Computed values

HISS run on magnesium zinc selenide (Mg₄ZnSe₅) in R3m, No. 160 finished: elastic Debye temperature = 265.1 K